Simulation summary

crystal & case & theory & remark & Hf 4f7/2 core-level shift with respect to the substrate line [eV] & initial-state contribution to the Hf 4f7/2 core-level shift relative to the substrate peak [eV] & final-state contribution to the Hf 4f7/2 core-level shift relative to the substrate peak [eV] \\
\hline
F-terminated monoclinic HfO2(001) (7.6 bridging F/nm²) & surface Hf atom (bonded to 4 O and 2 F, and to F of the adsorbate; 1.1 Å below the adsorbate-free surface's top heavy atom) beside intact adsorbed CHF3, 0.95 nm⁻² coverage & r²SCAN ΔSCF on r²SCAN+rVV10 geometries & its lab check passed, but had no case like this; one of several forms of this termination; the surface is metastable, as it has a lower form; less sure for a transition metal in a compound & 0.23 & -0.10 & 0.33 \\